DFT results

cyclo[C(CH2)CHCHCHCH]* splitting into cyclo[C(CH)CHCHCHCH]* and H* on Si-terminated HfSi(210) (lattice axes b < c < a) by RPBE//rev-vdW-DF2 (remark: not checked against measurements) => ΔE_rxn (species adsorbed separately) 0.70 eV